* ZnCd2S3 in Imm2, no. 44: r2SCAN ΔE_f -0.9 eV per atom
* Hg3Cd8MoTe12 in P1: r²SCAN+rVV10 ΔE_f -0.3 eV per atom
* Ag2Au8In in C2/m: r2SCAN ΔE_f -0.1 eV per atom
* TiK2O3 in Cmcm, no. 63: HSE06 ΔE_f -2.5 eV per atom; vs lab value: formation enthalpy = -1610 kJ/mol
* Nb8Ca8O24N in Pm, no. 6, no spin: r2SCAN ΔE_f -3.0 eV per atom
* Ti8CdCa3F40 in Cm, no. 8: PBE0 ΔE_f -3.6 eV per atom
* Ni2Dy5Sb in I4/mcm, no. 140: r²SCAN+rVV10 ΔE_f -0.6 eV per atom
* Al4PtLa in Cmcm, no. 63: r2SCAN ΔE_f -0.8 eV per atom
* Zn4CaS5 in P3m1, no. 156: r2SCAN ΔE_f -1.1 eV per atom
* Heusler GaZrNi2 in Fm-3m, no. 225: PBEsol ΔE_f -0.6 eV per atom
* Ag7Li in P4/mmm, no. 123: r2SCAN ΔE_f -0.1 eV per atom
* CsGaS2-mC16 in C2/c: r2SCAN ΔE_f -1.2 eV per atom
* LiNiCoO4 in Imma: r2SCAN ΔE_f -1.5 eV per atom
* NiAuIn in Imma: r2SCAN ΔE_f -0.2 eV per atom
* AgBSe2 in Cc, no. 9: r²SCAN+rVV10 ΔE_f -0.1 eV per atom
* V2ZrSe4 in Cm, no. 8: r2SCAN ΔE_f -1.3 eV per atom
* TiTa3C4 in Pm-3m: PBEsol ΔE_f -0.8 eV per atom
* Cu5Sm4P7 in I-42m, no. 121: r2SCAN ΔE_f -0.9 eV per atom
* MgAlO5P in Pnnm, no. 58: r2SCAN ΔE_f -2.8 eV per atom; vs lab value: MgAlO5P (phase not stated): formation enthalpy = -3.102 eV/atom
* Ga2Te3 in Imm2, no. 44: r2SCAN ΔE_f -0.4 eV per atom; vs lab value: Ga2Te3 (α, F-43m): formation enthalpy = -239 kJ/mol, or -0.495 eV/atom
* AgBaSeF in P4/nmm, no. 129: r²SCAN+rVV10 ΔE_f -2.3 eV per atom
* Cu16Ga15AlTe16S16 in P1: r²SCANh ΔE_f -0.6 eV per atom
* Ti16Ge4CN7 in Pm, no spin: r2SCAN ΔE_f -1.4 eV per atom
* Ti2Ge in P63/mmc: r²SCAN+rVV10 ΔE_f -0.6 eV per atom